Computed values

triclinic Ga₂S₂SeTeZn (P1, no. 1) / SCAN / calculated minimum direct energy gap: 1.871 eV
monoclinic C₆NH₆Br₃ (P2₁/m, no. 11), -3% biaxial strain in the (001) plane / HSE06@PBE / calculated minimum direct energy gap: 4.443 eV
zinc aluminate spinel (Fd-3m, no. 227), +0.5% uniaxial strain along [110] / DD-r2SCANH / calculated minimum direct energy gap: 7.474 eV
orthorhombic InOPZn (Pmc2₁, no. 26), -2.25% uniaxial strain along [100], other dimensions held / HSE06 (remark: doubtful) / calculated minimum direct energy gap: 0.414 eV
tetragonal CTe₂ (carbon ditelluride) (P4₂/mnm, no. 136) / HSE06+D3 / calculated minimum direct energy gap: 2.354 eV / harmonic mean of the directional hole effective masses: 0.657 m_0
orthorhombic HfGeO₄ (hafnium germanate) (Cmmm, no. 65), -2.4% biaxial strain in the (100) plane / r2SCANh / calculated minimum direct energy gap: 3.302 eV / median energy of optical transitions: 11.79 eV
chalcopyrite silver gallium sulfide, +0.8% biaxial strain in the (110) plane / HSE06 / calculated minimum direct energy gap: 2.243 eV / harmonic mean of the directional hole effective masses: 0.567 m_0 / ΔE vs. the undeformed cell: 0.823 meV atom⁻¹ / avg. in-plane stress (+ = tension): 0.845 GPa [experiment: unstrained AgGaS2 (I-42d): band gap = 2.73 eV]
Ba2CaTe3 (P-3m1) / OFR2 / calculated minimum direct energy gap: 2.202 eV
tetragonal TeI₄ (tellurium tetraiodide) (I4₁/amd, no. 141), +1.5% uniaxial strain along [001] / r²SCAN / calculated minimum direct energy gap: 1.864 eV
rhombohedral CaSiF₆ (calcium hexafluorosilicate) (R-3, no. 148) / optPBE-vdW / calculated minimum direct energy gap: 7.839 eV
PtSe2 (R-3m) / HSEsol / calculated minimum direct energy gap: 1.280 eV
monoclinic C₅FeO₅ (C2/c, no. 15) / N12-SX / calculated minimum direct energy gap: 4.884 eV